Computed values

HfZrO4(100) slab in Pmmn, #59, 7.1 Å film by GGA-PBEsol → conduction band minimum below the vacuum level 2.3 eV